Q: What does rev-vdW-DF2 give for a single Ir-for-Si substitution 2.3 Å deep in the Mo/Si-terminated (110) slab of tetragonal MoSi$_2$ (remark: this method missed its lab check on pure metals)?
A: The reaction energy ΔE for host + Ir(s) → Ir-substituted host + Si(s) is 2.19 eV and the segregation energy E$_{seg}$ with respect to the same type of site at a depth of 4.5 Å (negative if this site is favoured) is -0.60 eV.